Computed values

Calculations on (In, P) co-doped anatase TiO<sub>2</sub> (1 In_Ti + 1 P_Ti in 8 f.u.) (most stable configuration found, fully relaxed cell) with HSE06 on r2SCAN+rVV10 geometries (remark: the same calculation in r2SCAN+rVV10 missed its lab check; these methods wrongly put other TiO2 phases below rutile) yield a total-energy difference (this phase minus rutile) of -112.2 meV per formula unit. Calculations on brookite TiO2 with 1 Al for Ti and 1 V for Ti in 16 formula units (lowest arrangement found, stress-free) with r2SCAN+rVV10 (remark: this method missed its lab check; these methods wrongly put other TiO2 phases below rutile; the brookite cell's phonons weren't tested) yield a total-energy difference (this phase minus rutile) of -12.9 meV per formula unit. Calculations on the 8-formula-unit brookite TiO<sub>2</sub> cell containing 2 Al in place of Ti and 1 vacant O site (most stable configuration found, fully relaxed cell) with HSE06 on r2SCAN+rVV10 geometries (remark: the same calculation in r2SCAN+rVV10 missed its lab check; a lower form of the rutile cell exists; a lower form of the brookite cell exists; these methods wrongly put other TiO2 phases below rutile; the brookite cell's phonons weren't tested) yield a total-energy difference (this phase minus rutile) of -47.3 meV per formula unit. Calculations on (Ga, Ta) co-doped TiO<sub>2</sub> in the α-PbO<sub>2</sub> structure (1 Ga and 1 Ta on Ti sites per 8 f.u.) (most stable configuration found, fully relaxed cell) with r2SCAN+rVV10 (remark: this method missed its lab check; these methods wrongly put other TiO2 phases below rutile; the α-PbO2-type cell's phonons weren't tested) yield a total-energy difference (this phase minus rutile) of -31.5 meV per formula unit. With LDA, we obtain for (Sc, Ta) co-doped TiO<sub>2</sub> in the α-PbO<sub>2</sub> structure (1 Sc and 1 Ta on Ti sites per 8 f.u.) (most stable configuration found, fully relaxed cell) (remark: the same calculation in r2SCAN+rVV10 missed its lab check; these methods wrongly put other TiO2 phases below rutile; the α-PbO2-type cell's phonons weren't tested) a total-energy difference (this phase minus rutile) of -36.3 meV per formula unit. Calculations on (La, W) co-doped anatase TiO<sub>2</sub> (2 La_Ti + 1 W_Ti in 8 f.u.) (most stable configuration found, fully relaxed cell) with HSE06 on r2SCAN+rVV10 geometries (remark: the same calculation in r2SCAN+rVV10 missed its lab check; the rutile cell is partly reconstructed; the anatase cell is probably only metastable; the anatase cell is partly reconstructed; these methods wrongly put other TiO2 phases below rutile) yield a total-energy difference (this phase minus rutile) of -136.1 meV per formula unit. With LDA, we obtain for anatase TiO2 with 4 interstitial H and 1 Ti vacancy in 8 formula units (lowest arrangement found, stress-free) (remark: the same calculation in r2SCAN+rVV10 missed its lab check; these methods wrongly put other TiO2 phases below rutile) a total-energy difference (this phase minus rutile) of -8.0 meV per formula unit. With GGA-PBEsol, we obtain for anatase TiO2 with 2 Al for Ti and 2 Cl for O in 8 formula units (lowest arrangement found, stress-free) (remark: the same calculation in r2SCAN+rVV10 missed its lab check; these methods wrongly put other TiO2 phases below rutile) a total-energy difference (this phase minus rutile) of -18.4 meV per formula unit. With LDA, we obtain for α-PbO2-type TiO2 with 2 Nd for Ti and 1 O vacancy in 12 formula units (lowest arrangement found, stress-free) (remark: the same calculation in r2SCAN+rVV10 missed its lab check; the rutile cell is partly reconstructed; the rutile cell can't hold a distortion that may lower it; the α-PbO2-type cell is partly reconstructed; these methods wrongly put other TiO2 phases below rutile; the α-PbO2-type cell's phonons weren't tested) a total-energy difference (this phase minus rutile) of -99.6 meV per formula unit. Calculations on (Lu, Ta) co-doped TiO<sub>2</sub> in the α-PbO<sub>2</sub> structure (1 Lu and 1 Ta on Ti sites per 8 f.u.) (most stable configuration found, fully relaxed cell) with GGA-PBEsol (remark: the same calculation in r2SCAN+rVV10 missed its lab check; functionals give different forms of the α-PbO2-type cell; these methods wrongly put other TiO2 phases below rutile; the α-PbO2-type cell's phonons weren't tested) yield a total-energy difference (this phase minus rutile) of -48.5 meV per formula unit. Calculations on (Ga, P) co-doped TiO<sub>2</sub> in the α-PbO<sub>2</sub> structure (1 Ga and 1 P on Ti sites per 8 f.u.) (most stable configuration found, fully relaxed cell) with GGA-PBEsol (remark: the same calculation in r2SCAN+rVV10 missed its lab check; the α-PbO2-type cell is partly reconstructed; these methods wrongly put other TiO2 phases below rutile; the α-PbO2-type cell's phonons weren't tested) yield a total-energy difference (this phase minus rutile) of 0.3 meV per formula unit. With GGA-PBEsol, we obtain for brookite TiO2 with 4 Al for Ti and 2 O vacancies in 16 formula units (most stable configuration found, fully relaxed cell) (remark: the same calculation in r2SCAN+rVV10 missed its lab check; these methods wrongly put other TiO2 phases below rutile; the brookite cell's phonons weren't tested) a total-energy difference (this phase minus rutile) of -9.8 meV per formula unit. Calculations on anatase-phase TiO<sub>2</sub> with 2 Sc substituted for Ti and 2 Li inserted interstitially in a cell of 8 formula units (most stable configuration found, fully relaxed cell) with r2SCAN+rVV10 (remark: this method missed its lab check; these methods wrongly put other TiO2 phases below rutile) yield a total-energy difference (this phase minus rutile) of -15.2 meV per formula unit. With GGA-PBEsol, we obtain for (Ga, Ta) co-doped anatase TiO<sub>2</sub> (3 Ga_Ti + 3 Ta_Ti in 8 f.u.) (single SQS, relaxed to zero stress) (remark: the same calculation in r2SCAN+rVV10 missed its lab check; these methods wrongly put other TiO2 phases below rutile) a total-energy difference (this phase minus rutile) of 26.6 meV per formula unit. Calculations on anatase TiO2 with 1 Dy for Ti and 1 Ta for Ti in 8 formula units (lowest arrangement found, stress-free) with r2SCAN+rVV10 (remark: this method missed its lab check; these methods wrongly put other TiO2 phases below rutile) yield a total-energy difference (this phase minus rutile) of -13.3 meV per formula unit. Calculations on α-PbO2-type TiO2 (stress-free) with r2SCAN+rVV10 (remark: this method missed its lab check; these methods wrongly put other TiO2 phases below rutile; the α-PbO2-type cell's phonons weren't tested) yield a total-energy difference (this phase minus rutile) of -26.6 meV per formula unit. With HSE06 on r2SCAN+rVV10 geometries, we obtain for α-PbO<sub>2</sub>-type TiO<sub>2</sub> with 1 Hf substituted for Ti per 8 formula units (at zero stress) (remark: the same calculation in r2SCAN+rVV10 missed its lab check; these methods wrongly put other TiO2 phases below rutile; the α-PbO2-type cell's phonons weren't tested) a total-energy difference (this phase minus rutile) of -20.8 meV per formula unit. With HSE06 on r2SCAN+rVV10 geometries, we obtain for Al-doped anatase TiO<sub>2</sub> with 4 Al substituting for Ti and 2 oxygen vacancies per 12 formula units (most stable configuration found, fully relaxed cell) (remark: the same calculation in r2SCAN+rVV10 missed its lab check; these methods wrongly put other TiO2 phases below rutile) a total-energy difference (this phase minus rutile) of -170.3 meV per formula unit. With GGA-PBEsol, we obtain for the 16-formula-unit brookite TiO<sub>2</sub> cell containing 1 Mg in place of Ti and 1 vacant O site (most stable configuration found, fully relaxed cell) (remark: the same calculation in r2SCAN+rVV10 missed its lab check; these methods wrongly put other TiO2 phases below rutile; the brookite cell's phonons weren't tested) a total-energy difference (this phase minus rutile) of -31.4 meV per formula unit. Calculations on anatase-phase TiO<sub>2</sub> with 1 Gd substituted for Ti and 1 H inserted interstitially in a cell of 8 formula units (most stable configuration found, fully relaxed cell) with HSE06 on r2SCAN+rVV10 geometries (remark: the same calculation in r2SCAN+rVV10 missed its lab check; these methods wrongly put other TiO2 phases below rutile) yield a total-energy difference (this phase minus rutile) of -82.3 meV per formula unit. Calculations on anatase TiO<sub>2</sub>:Be,F (1 Be replacing Ti, 2 F replacing O, 16-formula-unit cell) (most stable configuration found, fully relaxed cell) with LDA (remark: the same calculation in r2SCAN+rVV10 missed its lab check; the rutile cell is partly reconstructed; the rutile cell can't hold a distortion that may lower it; these methods wrongly put other TiO2 phases below rutile) yield a total-energy difference (this phase minus rutile) of -5.8 meV per formula unit. With LDA, we obtain for brookite TiO2 with 2 Al for Ti and 2 F for O in 8 formula units (lowest arrangement found, stress-free) (remark: the same calculation in r2SCAN+rVV10 missed its lab check; these methods wrongly put other TiO2 phases below rutile; the brookite cell's phonons weren't tested) a total-energy difference (this phase minus rutile) of -8.9 meV per formula unit. With r2SCAN+rVV10, we obtain for (Mg, Sb) co-doped TiO<sub>2</sub> in the α-PbO<sub>2</sub> structure (1 Mg and 2 Sb on Ti sites per 8 f.u.) (most stable configuration found, fully relaxed cell) (remark: this method missed its lab check; these methods wrongly put other TiO2 phases below rutile; the α-PbO2-type cell's phonons weren't tested) a total-energy difference (this phase minus rutile) of -6.5 meV per formula unit. Calculations on α-PbO<sub>2</sub>-like TiO<sub>2</sub> with 1 Ti → Mg and 1 O vacancy per 12-formula-unit cell (most stable configuration found, fully relaxed cell) with LDA (remark: the same calculation in r2SCAN+rVV10 missed its lab check; these methods wrongly put other TiO2 phases below rutile; the α-PbO2-type cell's phonons weren't tested) yield a total-energy difference (this phase minus rutile) of -12.7 meV per formula unit.